Q: What does PBEsol give for Si: silicon with 3 N and 1 Si added, in charge state +1, structure 76d4c7?
A: The energy from the start is 1.71 eV.